Q: What does TASK give for interstitial C near the interface of nitrided SiO2 on 4H-SiC(11-20) (0.1 Å into the amorphous SiO2 from interface 2, bonded to 1 H + 1 N + 1 Si at charge +2, bonded to 1 O + 2 Si at charge -2) (remark: one site in one model; one charge is only metastable; includes a wider rearrangement of the stack; its rebonding leaves an atom further out short of a bond; the defect moves or rebonds away from this site; the same calculation in HSE06 missed its lab check)?
A: The Fermi level above the 4H-SiC VBM at which charge states 0 and -1 have equal formation energy is 3.39 eV.